At the rev-vdW-DF2//r2SCAN+rVV10 level, the reaction InMe3 → InMe2* + Me* (dissociative adsorption) on bare GaN(10-10) (computational cell spanning 0.99 nm^2) (remark: not checked against measurements) shows an adsorption energy E$_{ads}$ of the reactant (negative = exothermic) of -1.50 eV, a ΔE$_{rxn}$ (separated reactants → product) of -2.36 eV and a reaction energy from the separated reactants to the product, at the best site found of -2.45 eV.

According to DD-PBE0 on r2SCAN geometries, an extra Rh atom in amorphous Zn2SiO4 (charge +1, mean over cells) (remark: not checked against measurements; a learned potential made the glass; a lower path may be missing) has an effective migration barrier over 10 Å, measured from the lowest site of 2.78 eV.

At the RPBE//rev-vdW-DF2 level, adsorbed Al(CH$_3$)$_2$ on Al-terminated Ni$_2$Al$_3$(10$\bar{1}$1) (remark: the same calculation in rev-vdW-DF2 missed its lab check) shows an E$_{form}$ (ref. Al(s), CH$_4$(g), H$_2$(g)) of 0.97 eV.

According to optB88-vdW//rev-vdW-DF2, the reaction Rh(CH2CHCHCH)(Cp)* → Rh(Cp)* + CH2CHCHCH* on Rh(100) (remark: this method puts whole depositions too far uphill; an adsorbate's ring lies on the surface, and has nearly left its metal) has a reaction energy at infinite separation of the adsorbed species of -0.22 eV.

According to RPBE on r2SCAN geometries, the Pd$_{\mathrm{Al}}$ defect in RhAl in Pm$\bar{3}$m, no. 221 (chemical potentials bounded by the elemental phases or spontaneous vacancy formation, competing compounds not considered) (remark: not checked against measurements; may not be converged with the cell's size) has a solution energy of Pd under Rh-rich conditions, relative to bulk Pd of -0.13 eV and a solution energy of Pd under Al-rich conditions, relative to bulk Pd of 1.45 eV.

At the LAK on r2SCAN geometries level, an O atom (bonded to 4 Zn; 3.33 Å from the defect) at an O vacancy (charge +2; the missing O was bonded to 4 Zn; nearest metals Zn at 2.0 Å, Zn at 2.1 Å, Zn at 2.3 Å, Zn at 2.5 Å and Zn at 3.3 Å) in a-In-Zn-O (cation ratio In:Zn = 1:5) (remark: such values missed their lab check; a learned potential made the glass; includes a lasting rearrangement of the glass; the sign means little, as η is near 1) shows a ¹⁷O quadrupolar coupling constant C_Q of 2.87 MHz.

According to binary-encounter-Bethe (BEB) theory on Hartree-Fock orbitals with an ωB97M-V threshold, gaseous Ni(dmamp) (name: (1-dimethylamino-2-methyl-2-propoxo)nickel) (remark: not checked against measurements; Hartree-Fock's electronic state differs from DFT's, so it's rougher) has a σ$_{ion}$ (total, electron impact, 8 eV) of 0.689 Å², a σ$_{ion}$ (total, electron impact, 10 eV) of 1.60 Å², a σ$_{ion}$ (total, electron impact, 12 eV) of 2.43 Å², a σ$_{ion}$ (total, electron impact, 15 eV) of 4.05 Å², a σ$_{ion}$ (total, electron impact, 20 eV) of 8.04 Å² and a σ$_{ion}$ (total, electron impact, 30 eV) of 14.4 Å².

At the RPBE//rev-vdW-DF2 level, H elimination from adsorbed cyclo[C(CH$_3$)(SiH)CHCHCHCH] to cyclo[C(CH$_3$)(Si)CHCHCHCH]* and H* on the ZrSi$_2$(021) surface terminated by Si (axes c < a < b) (remark: the top lies below the separated reactants or products) shows a forward barrier E$_a$,fwd, referenced to the adsorbed reactant of -0.07 eV.

According to rev-vdW-DF2, the band of the O-H stretch of weakly hydrogen-bonded OH bonded to Si (the lower in wavenumber of 2 such; one mode per cell) at the reacting site before the step O-H* + Hf(NEt2)4 → O-Hf(NEt2)3* + HNEt2 on α-cristobalite SiO2(101) with 4.9 single silanols per nm² (1.6 nm² cell) has an avg. bond length (stretching bonds) of 0.981 angstrom.

At the HSE06-D3//r2SCAN+rVV10 level, MgCp2 adsorbed on bare InP(110) (intact molecule, surface coverage 0.68 nm^-2) (remark: the same calculation in r2SCAN+rVV10 missed its lab check; partly dissociated, with a bond stretched by over 18%) shows an electronic adsorption energy ΔE$_{ads}$, exothermic negative of -1.47 eV.

According to HSE06 on r2SCAN geometries, an O atom (bonded to 1 In and 2 Ga; to 2 In and 2 Ga without the defect; 2.60 Å from the defect) at an O vacancy (charge +2; the missing O was bonded to 3 In and 1 Ga; nearest metals In at 2.1 Å, In at 2.2 Å, In at 2.6 Å, Ga at 2.6 Å and In at 3.6 Å) in a-In-Ga-O (cation ratio In:Ga = 3:1) (remark: such values missed their lab check; a learned potential made the glass) has a ¹⁷O quadrupolar coupling constant C_Q of 5.23 MHz.

According to LAK on r2SCAN+rVV10 geometries, γ-polytype InSe (R3m) where Zn occupies 2% of the In sites, dopant density 3.4 × 10²⁰ cm⁻³ (bulk layered, fixed cell of the undoped crystal (r2SCAN+rVV10), periodic neutral dopants, lower-half site (along z) with 3 Se and 1 In nearest neighbors, 3m site, SOC excluded) (remark: the same calculation in HSE06 missed its lab check; another form is close in energy, and other methods may prefer it) has an optical band gap widening of 0.398 eV, a m*$_{opt}$ (holes) of 0.519 m_e and a ħω_p of 0.950 eV.